First-principles data

1. low-density amorphous structure of InGaZnO$_{4}$ at 5.24 grams per cubic centimetre, O atom (bonded to 1 In and 2 Ga; to 2 In and 2 Ga without the defect; 2.86 Å from the defect) at an O vacancy holding two H (charge 0; as two H on metals; the missing O was bonded to 2 In and 2 Zn; nearest metals Zn at 2.1 Å, In at 2.2 Å, Zn at 2.6 Å, In at 3.2 Å and Ga at 3.4 Å): r²SCAN (remark: not checked against measurements; a learned potential made the glass; includes a lasting rearrangement of the glass; with the core hole its sign may differ) O 1s binding energy shift in the initial-state approximation, relative to the O mean in the pristine film 0.32 eV, initial-state chemical shift of the O 1s XPS binding energy from the same atom's defect-free value -0.24 eV